First-principles data

| formula | symmetry | functional | result |
|---|---|---|---|
| YMn3Al4O12 | Im-3 | HSE06 | calculated minimum direct band gap 4.41 eV |
| Cs4ZnH6 | Cm | HSE06 | calculated minimum direct band gap 3.91 eV; calculated band gap including spin-orbit coupling 3.82 eV |
| C4H12N2O13Sr2 | P-1 | HSE06 | calculated minimum direct band gap 4.97 eV; calculated band gap including spin-orbit coupling 4.97 eV |
| AgMnBrCl6 | C2 | HSE06 | calculated minimum direct band gap 1.17 eV |